DFT results

K5SnSb3 [P21/c] was studied in r2SCAN+rVV10, where its energy spacing of the two uppermost valence bands equals 0.00 eV.

Li₂BaSrAsP [P3m1, #156] was studied in r2SCAN, where its energy spacing of the two uppermost valence bands equals 0.00 eV.

Within r2SCAN+rVV10, C₁₆H₁₀F₄I₂N₆O₂ [P1̄, #2] is found to have an energy spacing of the two uppermost valence bands of 0.18 eV.

MgRh2Se4 [Fd-3m] was studied in r2SCAN, where its energy spacing of the two uppermost valence bands equals 0.00 eV.

Within r2SCAN+rVV10, Tl₂(SH)Cl [P2₁/m, #11] is found to have an energy spacing of the two uppermost valence bands of 0.24 eV.

Within r2SCAN, SrSiH₆ [R3̄m, #166] is found to have an energy spacing of the two uppermost valence bands of 0.00 eV.

Within r2SCAN, RbAsF6 [R-3] is found to have an energy spacing of the two uppermost valence bands of 0.00 eV.

CaYAgSe3 [Cmcm] was studied in r2SCAN, where its energy spacing of the two uppermost valence bands equals 0.05 eV.

KGa₃Br₈ [C2/m, #12] was studied in r2SCAN+rVV10, where its energy spacing of the two uppermost valence bands equals 0.43 eV.

h-BN [P63/mmc] was studied in r2SCAN+rVV10, where its energy spacing of the two uppermost valence bands equals 0.00 eV.

Within r2SCAN+rVV10, K₃TlCl₆ [P2₁/c, #14] is found to have an energy spacing of the two uppermost valence bands of 0.00 eV.

discandium trisulfide (Sc₂S₃) [R3̄c, #167] was studied in r2SCAN, where its energy spacing of the two uppermost valence bands equals 0.00 eV.

Within r2SCAN+rVV10, CsTbSnI6 [P312] is found to have an energy spacing of the two uppermost valence bands of 0.79 eV.

K₃Tl₃SnO₈ [R3̄m, #166] was studied in r2SCAN, where its energy spacing of the two uppermost valence bands equals 0.03 eV.

tetracarbonyldichloroosmium(II) (OsC₄O₄Cl₂) [C2/c, #15] was studied in r2SCAN+rVV10, where its energy spacing of the two uppermost valence bands equals 0.00 eV.

NaAlH2 [Pm] was studied in r2SCAN, where its energy spacing of the two uppermost valence bands equals 2.14 eV.

CsH₄F₅ [I4₁/a, #88] was studied in r2SCAN, where its energy spacing of the two uppermost valence bands equals 0.00 eV.

C₁₈H₁₅N₃O₄ [P1̄, #2] was studied in r2SCAN+rVV10, where its energy spacing of the two uppermost valence bands equals 0.03 eV.

Fr₂CdFe(CN)₆ [Fm3̄m, #225] was studied in r2SCAN, where its energy spacing of the two uppermost valence bands equals 0.00 eV.

Within r2SCAN+rVV10, TlSrO₂Br [P2₁/m, #11] is found to have an energy spacing of the two uppermost valence bands of 0.00 eV.

Within r2SCAN+rVV10, RbDySnCl6 [P312] is found to have an energy spacing of the two uppermost valence bands of 1.46 eV.

Within r2SCAN+rVV10, InHCl [I4/mmm, #139] is found to have an energy spacing of the two uppermost valence bands of 0.43 eV.

Within r2SCAN+rVV10, C₁₀H₁₈O₄S₂ [P2₁/c, #14] is found to have an energy spacing of the two uppermost valence bands of 0.00 eV.

Within r2SCAN, K₂NaLiS₂ [Ibam, #72] is found to have an energy spacing of the two uppermost valence bands of 0.00 eV.